Simulation summary

According to optB88-vdW on rev-vdW-DF2 geometries, an ordered monolayer of the carboxylic acid C13H26O2 (R-COOH → RCOO* + H*, R = dodecyl, H* on a surface anion) on bare tetragonal SrTiO3(001), SrO-ended (4.95 molecules per square nanometre, with 3 in the computational cell) (remark: this kind of calculation missed its lab check; such changes were mostly too negative; includes a rearrangement of the surface) has a coating-induced work function change Δφ from the vacuum level shift under flat-band conditions of 2.02 eV.
According to r2SCAN+rVV10 on rev-vdW-DF2 geometries, an ordered monolayer of the phosphonic acid C10H6F17O3P (R-PO(OH)2 → RPO3H* + ½ H2, R = 1H,1H,2H,2H-perfluorodecyl) on clean Cu(111) (2.6 molecules per square nanometre, with 1 in the computational cell) (remark: this kind of calculation missed its lab check; such changes were mostly too negative) has a change in work function after coating (Δφ) of -0.23 eV.
At the rev-vdW-DF2 level, an ordered monolayer of the phosphonic acid C6H2F5O3P (R-PO(OH)2 → RPO3H* + H*, R = pentafluorophenyl, H* on a surface anion) on bare wurtzite ZnO(10-10) (2.39 molecules per nm², 2 per cell) (remark: this kind of calculation missed its lab check; such changes were mostly too negative; protons moved, so the layer isn't quite the equation's product) shows a coating-induced work function change Δφ from the vacuum level shift under flat-band conditions of 0.93 eV.
At the BEEF-vdW on rev-vdW-DF2 geometries level, an ordered monolayer of the alcohol C10H5F17O (R-OH → RO* + H*, R = 1H,1H,2H,2H-perfluorodecyl, H* on a surface anion) on unpassivated (110) face of rutile-structured GeO₂ (2.24 molecules per square nanometre, with 2 in the computational cell) (remark: this kind of calculation missed its lab check; sensitive to the slab's thickness; such changes were mostly too negative) shows a coating-induced work function change Δφ from the vacuum level shift under flat-band conditions of -0.62 eV.
At the optB88-vdW on rev-vdW-DF2 geometries level, an ordered monolayer of the thiol C11H24S (R-SH → RS* + H*, R = undecyl, H* on a surface anion) on unpassivated (110) face of rutile-structured TiO₂ (3.49 molecules per square nanometre, with 2 in the computational cell) (remark: this kind of calculation missed its lab check; sensitive to the slab's thickness; such changes were mostly too negative; protons moved, so the layer isn't quite the equation's product) shows a coating-induced work function change Δφ from the vacuum level shift under flat-band conditions of -1.22 eV.
According to optB88-vdW on rev-vdW-DF2 geometries, an ordered monolayer of the sulfonic acid C6H6O3S (R-SO3H → RSO3* + ½ H2, R = phenyl) on clean Ni(111) (3.85 molecules per square nanometre, with 2 in the computational cell) (remark: this kind of calculation missed its lab check; such changes were mostly too negative; noisy by about 0.05 eV) has a change in work function after coating (Δφ) of -1.74 eV.
At the rev-vdW-DF2 level, an ordered monolayer of the carboxylic acid C13H10O2 (R-COOH → RCOO* + H*, R = biphenyl-4-yl, H* on a surface anion) on ZrO₂(1̄11) (monoclinic, clean surface) (2.25 molecules per square nanometre, with 1 in the computational cell) (remark: this kind of calculation missed its lab check; such changes were mostly too negative) shows a coating-induced work function change Δφ from the vacuum level shift under flat-band conditions of -1.11 eV.
At the rev-vdW-DF2 level, an ordered monolayer of the sulfonic acid C10H5F17O3S (R-SO3H → RSO3* + H*, R = 1H,1H,2H,2H-perfluorodecyl, H* on a surface anion) on clean hexagonal La₂O₃(0001) (2.49 molecules per square nanometre, with 1 in the computational cell) (remark: this kind of calculation missed its lab check; such changes were mostly too negative; includes a rearrangement of the surface) shows a coating-induced work function change Δφ from the vacuum level shift under flat-band conditions of -0.35 eV.
According to rev-vdW-DF2, an ordered monolayer of the aminosilane C16H37NSi (O-H* + R-SiMe2(NMe2) → O-SiMe2R* + HNMe2, R = dodecyl) on hydroxylated rutile SnO2(110), with 4.7 terminal OH and 4.7 bridging OH per nm² (3.11 molecules per square nanometre, with 2 in the computational cell) (remark: this kind of calculation missed its lab check; sensitive to the slab's thickness; such changes were mostly too negative) has a coating-induced work function change Δφ from the vacuum level shift under flat-band conditions of -0.37 eV.
At the rev-vdW-DF2 level, an ordered monolayer of the thiol C8H18S (R-SH → RS* + ½ H2, R = octyl) on bare ZrN(100) (4.77 molecules per nm², 1 per cell) (remark: this kind of calculation missed its lab check; such changes were mostly too negative) shows a change in work function after coating (Δφ) of 0.88 eV.
At the rev-vdW-DF2 level, an ordered monolayer of the alcohol C10H5F17O (R-OH → RO* + ½ H2, R = 1H,1H,2H,2H-perfluorodecyl) on clean Al(111) (2.9 molecules per square nanometre, with 1 in the computational cell) (remark: this kind of calculation missed its lab check; such changes were mostly too negative; a thicker slab binds a little more weakly) shows a change in work function after coating (Δφ) of -0.67 eV.
At the optB88-vdW on rev-vdW-DF2 geometries level, an ordered monolayer of the amine C6H7N (R-NH2 → RNH2*, R = phenyl) on pristine α-Al₂O₃(11̄02) (4.11 molecules per square nanometre, with 2 in the computational cell) (remark: this kind of calculation missed its lab check; such changes were mostly too negative) shows a coating-induced work function change Δφ from the vacuum level shift under flat-band conditions of -1.78 eV.